DFT results

compound	symmetry	method	mean atomic volume [Å³ per atom]
rhombohedral V$_{4}$W	No. 166	r²SCAN	14
tetragonal Nb$_{2}$Ru$_{3}$In	No. 123	PET-MAD-S 1.6 (machine-learned potential)	16